First-principles data

According to PBEsol (partly with r²SCAN force constants) + T-matrix and Boltzmann transport, an As atom occupying a Ga lattice site in alpha-GaN (+2 charge state, excluding phonon scattering by free carriers, isotropic average) (remark: the same calculation in r2SCAN missed its lab check on dopants that give free carriers; the defect's scattering is probably a little low) has a threshold defect concentration (10% decrease in lattice thermal conductivity κ_lat, 300 K) of 2.5e+19 cm⁻³ and a threshold defect concentration (50% decrease in lattice thermal conductivity κ_lat, 300 K) of 5.8e+20 cm⁻³.

According to DD-PBE0, N_O in amorphous In-Ga-Zn-O (In:Ga:Zn = 10:1:1) (O site, d(Ga–O) = 1.84, 1.86 Å and d(Zn–O) = 1.94 Å in the defect-free cell) (remark: a learned potential made the glass; not checked against measurements, and a related check on crystals missed; a single hole may be bound too weakly; one site in one model; includes a lasting rearrangement of the glass) has a (1+/0) CTL below the CBM of 0.31 eV, a (0/1−) CTL below the CBM of 0.26 eV, a (1+/0) CTL above the VBM of 2.50 eV and a (0/1−) CTL above the VBM of 2.55 eV.

At the BEEF-vdW on rescaled rev-vdW-DF2 geometries level, migration of the O atom deeper into C54-type TiSi2 at its Si-terminated (111) surface (axes a < b < c, the most weakly bound atom of an adsorbed layer of 4.4 O atoms/nm² (3 per cell), with the others left on the surface, from its most stable site on the surface to that up to 2.15 Å deep) (remark: not checked against measurements; the clean surface is partly reconstructed) shows an overall classical barrier height (ZPE excluded) of 1.50 eV.

According to ωB97X-D3(BJ), gaseous Ga(NMe3) (name: (trimethylamine)gallium) has a net Hirshfeld charge on the Ga atom of -0.17 e, a Hirshfeld charge on the trimethylamine ligand of 0.17 e, an integrated spin density on the Ga atom (Hirshfeld partitioning) of 0.88 and a Hirshfeld spin population on the trimethylamine ligand of 0.12.